## monoclinic ThZrTe6 [#6]
r2SCAN+D4 results
total magnetic moment per atom: 0.00 μ_B/atom